Simulation summary

According to GGA-PBEsol, AlIn6As7 (I-4m2, no. 119) has an arithmetic mean of the Voigt and Reuss shear moduli of 27.75 GPa, a polycrystalline Young's modulus (Hill) of 71.73 GPa, a second-order elastic constant C11 of 100.6 GPa, a second-order elastic constant C12 of 27.54 GPa, a second-order elastic constant C13 of 45.32 GPa and a second-order elastic constant C33 of 80.57 GPa.